{"compound": "α-cristobalite SiO2(101) with 4.9 single silanols per nm²", "system": "etch step (*O)2ZrF2 + HCl(g) → (*O)ZrClF2···*OH (HCl adding across the Zr-O back bond; once the site has reacted with 1 HF; Zr in place of the reacting Si atom; the site also has a dative bond to *OH), 1.63 nm² cell", "method": "transition-state theory on r²SCAN+rVV10", "remark": "this method missed its lab check on barriers", "log10 of the forward rate per vacant site (s⁻¹) from the gas at a reactant partial pressure of 1 Torr and 600 °C": 4.3, "base-10 logarithm of the first-order rate constant in s⁻¹ for reaction of the adsorbed reactant at 25 °C": 10.3, "base-10 logarithm of the first-order rate constant in s⁻¹ for reaction of the adsorbed reactant at 250 °C": 11.3, "base-10 logarithm of the first-order rate constant in s⁻¹ for reaction of the adsorbed reactant at 600 °C": 11.8}
{"compound": "2×1-reconstructed Ge(100) with OH and H sharing each dimer and no alternation of the OH side along the row", "system": "reaction O-H* + BCl3 → O-BCl2* + HCl (first ligand exchange), slab model with a 1.28 nm² lateral cell", "method": "transition-state theory on HSE06-D3(BJ)//r²SCAN+rVV10", "remark": "r2SCAN+rVV10 missed its lab check on barriers", "log10 of the rate in s⁻¹ per unoccupied site for gas-phase reactant at 1 Torr crossing the barrier at 400 °C": 4.5, "log₁₀ of the first-order rate constant for reaction from the adsorbed state, in s⁻¹, at 100 °C": -0.1, "log₁₀ of the first-order rate constant for reaction from the adsorbed state, in s⁻¹, at 200 °C": 2.8, "log₁₀ of the first-order rate constant for reaction from the adsorbed state, in s⁻¹, at 300 °C": 4.7, "log₁₀ of the first-order rate constant for reaction from the adsorbed state, in s⁻¹, at 400 °C": 6.0}